First-principles data

crystal  space group  theory  result
hexagonal INiRhY2  #187  r2SCAN+rVV10  magnetic moment 0.00 μB per atom
La2AsO2  Cmce  HSE06 hybrid DFT  calculated direct band gap 1.73 eV
cubic CsH6Mg2Na  #225  r2SCAN meta-GGA  magnetic moment 0.00 μB per atom
tetragonal Ge3RhTh  #107  r2SCAN+rVV10  ΔE_f -0.70 eV atom⁻¹
atom of cadmium dislodged from its site in an AlP lattice held at +0.2% strain  -  PBEsol Born-Oppenheimer dynamics with relativistic knock-on kinematics  min. incident e⁻ energy for displacement 275 keV
Co2 sandwiched between the Pt substrate and the Ag3 overlayer  -  DFT (PBEsol)  E_strain (magnet + cap) 1.80 J m⁻²
NpAu2Sn  Fm-3m  r2SCAN meta-GGA  cell volume per atom 22.2 Å³ per atom
tetragonal Cs2Ga4Ir3Li  #139  DFT (PBE)  cell volume per atom 27.9 Å³ per atom